Computed values

When Si on Hf's site next to Si on Hf's site in monoclinic HfO2 (P21/c) (net spin 1 μB at charge +1 and 0 μB at charge 0) is calculated with hybrid DFT (HSE06) (remark: the host also self-traps holes; such energies were too low in their lab check), the E_opt (vertical), hole photoionization to the valence band from charge +1 is 2.72 eV.